Simulation summary

r2SCAN+rVV10 run on bare Mo(110), surface Mo atom (bonded to 10 Mo, and to 3 C of the adsorbate; 0.1 Å above the adsorbate-free surface's top heavy atom) beside reacted thiophene (rearranged), coverage 0.89 per nm² (remark: other products may be lower) finished: shortest Mo–Mo bond length = 2.64 Å, longest Mo–Mo bond length = 3.17 Å, distance from Mo to the nearest C atom of the adsorbate = 2.25 Å, largest Mo(surface)–C(adsorbate) bond distance = 2.59 Å